First-principles data

r2SCAN+rVV10 gives hexagonal Re(101̄0) deposited on zircon-type NbBO₄(110) (remark: this method failed a lab check: work of separation) a work of interfacial separation of 2.18 J/m2.